Simulation summary

Calculations on O atom loss from gaseous POCl₃ to form PCl₃ with r2SCAN-D4//ωB97X-D3(BJ) (remark: not checked against measurements) yield a BDE at 0 K of 5.34 eV.